DFT results

Calculations on SnGe3TeSe3 (space group Pm) (+1.6% biaxial strain in the (001) plane) with rVV10 yield a longest distance from Te to its first shell of neighbours of 2.861 Å.
Calculations on monoclinic As₂Te₃ (space group C2/m, No. 12) (uniaxial [100] strain of +1.6%) with PBE+D3(BJ) yield a longest distance from Te to its first shell of neighbours of 3.134 Å and a mean transverse strain of -0.241 %.